DFT results

Compound; Symmetry; System; Theory; Remark; Metastable (4+/3+) level relative to the valence band maximum [eV]; Metastable (4+/3+) level's depth below the conduction band minimum [eV]
hexagonal lanthana; P-3m1; N substitutional on O; hybrid DFT (HSE06); "N_O(+4) may not be converged; N_O(+3) may not be converged"; 1.72; 3.58